Compound & Method & Remark & Result \\
\hline
Pm-3m AuZn(110) on P21/c As2Se3(010) & r2SCAN+rVV10 & this method failed a lab check: work of separation & work of separation 0.551 J/m² \\
hexagonal Tm(10$\bar{1}$0) on top of tetragonal Sr$_3$Ti$_2$O$_7$(001) & r2SCAN+rVV10 & this method failed a lab check: work of separation & work of separation 1.40 J/m² \\
P63/mcm Zr5Al3C(10-10) on Fm-3m Au(110) & r2SCAN+rVV10 & - & work of separation 3.70 J/m²; shortest nearest-neighbor distance across the interface 2.52 Å; work function difference (Zr$_5$Al$_3$C minus Au) -0.328 eV \\
palmierite-type Ba$_3$V$_2$O$_8$(0001) on top of spinel ZnRh$_2$O$_4$(111) & r2SCAN+rVV10 & - & work of separation 1.84 J/m²; shortest nearest-neighbor distance across the interface 2.05 Å; interfacial dipole energy -2.06 eV \\
tetragonal Zr$_2$Ni(211) on top of cubic KBr(100) & r2SCAN+rVV10 & this method failed a lab check: work of separation & work of separation 0.572 J/m² \\
cubic RhSi(100) on top of rhombohedral RbIO$_3$(11$\bar{2}$0), fit 2 & r2SCAN+rVV10 & this method failed a lab check: work of separation & work of separation 1.22 J/m² \\
hexagonal Cd(0001) on top of hexagonal Zn(0001) & r2SCAN+rVV10 & - & work of separation 0.833 J/m²; shortest nearest-neighbor distance across the interface 2.99 Å; work function difference (Cd minus Zn) -0.447 eV \\
hexagonal ZnO(11$\bar{2}$0) on top of cubic LiBr(100) & r2SCAN+rVV10 & - & work of separation 1.22 J/m²; shortest nearest-neighbor distance across the interface 1.90 Å; interfacial dipole energy 0.0578 eV \\